## Li2PRbS2Se2 [Fmm2]
TASK results
me*: 0.72 m0

## Cd3MgSeTe3 [Pmm2]
r2SCAN meta-GGA results
me*: 0.13 m0

## AsCa2Mg2PSb2Sr2 [Cm]
HISS results
me*: 0.31 m0

## RbKO [R-3m]
DFT (PBEsol) results
me*: 0.36 m0

## AsBe2Na2Sb [P-6m2], SL with (m, n) = (1, 1)
DFT (PBEsol) results
me*: 0.46 m0

## Na2PS4Sc [P2/m]
DFT-LDA results
me*: 0.27 m0

## Mg4S7SeZn4 [P3m1]
DFT (PBEsol) results
me*: 0.19 m0

## AlAuLiSc [F-43m]
DFT-LDA results
me*: 0.90 m0

## AgAlS3Zn [Cm]
DFT (PBEsol) results
me*: 0.19 m0

## HfN2Zn [I41/amd]
AM05 results
me*: 0.37 m0

## PtS3Se3Sn2 [P3m1]
DFT-LDA results
remark: doubtful: the gap is so narrow that the bands may be inverted
me*: 0.37 m0

## In2O6SiZn [R-3]
vdW-DF results
me*: 0.25 m0

## BrCaClO2Sr2 [I4mm]
MS1 results
me*: 0.36 m0

## Au2CsK2RbSb2 [Pm]
r²SCAN-L results
me*: 0.44 m0

## BaAg2Cl8 [I422]
r2SCAN meta-GGA results
me*: 0.97 m0

## HgMg3Te2Se2 [Amm2]
DFT (PBEsol) results
me*: 0.10 m0

## Ag2S2Sr [P-3m1]
DFT (PBEsol) results
me*: 0.14 m0

## ZnSiN2 (zinc silicon nitride) [R-3m], uniaxially strained by +2.4% along [0001], zero transverse strain
DFT (PBEsol) results
me*: 0.43 m0

## AgAsO2 [P21/m]
DFT (PBEsol) results
me*: 0.53 m0

## Ba3CaTe4 [P4/mmm]
DFT (PBEsol) results
me*: 0.36 m0

## MgGa2SnO6 [P-3m1]
DFT-LDA results
me*: 0.25 m0

## AsInSeZn [R3m]
TASK results
me*: 0.10 m0

## BeMgO4Zn2 [I-42m]
DFT (PBEsol) results
me*: 0.29 m0

## FrTe2Y [P63/mmc]
r²SCAN+SOC results
me*: 0.49 m0